Simulation summary

1. Ir3Ni2Co3 (C2/m, No. 12): r²SCAN formation energy 0.07 eV per atom
2. CrTl5Se4 (C2/m, No. 12): r2SCAN+rVV10 formation energy -0.48 eV per atom
3. CrTa (P6_3/mmc, No. 194): r²SCAN formation energy 0.11 eV per atom
4. Pt4Pd4Ni (I4/mmm, No. 139): r²SCAN formation energy -0.04 eV per atom
5. NbTiEuNaO6F (Imma, No. 74): r²SCAN formation energy -3.14 eV per atom
6. AcI2Cl (Cmcm, No. 63): r2SCAN+rVV10 formation energy -2.18 eV per atom
7. Hf3O (R32, No. 155): r²SCAN formation energy -1.46 eV per atom
8. alpha-Rb2C2O4: r²SCAN formation energy -1.66 eV per atom
9. Pb2BaSb2 (R-3m, No. 166): r2SCAN+rVV10 formation energy -0.60 eV per atom
10. Co6OF11 (C2, No. 5): r2SCAN+U formation energy -2.23 eV per atom
11. Ca6N3Br2F (P-3m1, No. 164): r²SCAN formation energy -1.84 eV per atom
12. CuFe3Hf4 (P4/mmm, No. 123): r²SCAN formation energy -0.13 eV per atom
13. MoOAsF9 (P2_1/c, No. 14): r2SCAN+rVV10 formation energy -2.45 eV per atom
14. Ga2Co3Hf (Cmmm, No. 65): r²SCAN formation energy -0.30 eV per atom
15. GaSc6P2S3 (C2/m, No. 12): r²SCAN formation energy -1.74 eV per atom
16. Ir6RhV (P4/mmm, No. 123): r²SCAN formation energy -0.26 eV per atom
17. GaTaSc (P4/nmm, No. 129): r²SCAN formation energy -0.44 eV per atom
18. PtPdTi4 (P4/mmm, No. 123): r²SCAN formation energy -0.60 eV per atom
19. C3H3F3LiNO3S (P2_1/c, No. 14): r2SCAN+rVV10 formation energy -1.08 eV per atom
20. Ga2NiS4 (C2, No. 5): r²SCAN formation energy -0.69 eV per atom
21. BeCaF4 (I4_1/amd, No. 141): r²SCAN formation energy -3.91 eV per atom
22. Ir5RhTa6 (Immm, No. 71): r²SCAN formation energy -0.63 eV per atom
23. ErCsGeSe3 (P2_1/m, No. 11): r2SCAN+rVV10 formation energy -1.45 eV per atom
24. Pd8Ni2Mn (C2/m, No. 12): r²SCAN formation energy -0.12 eV per atom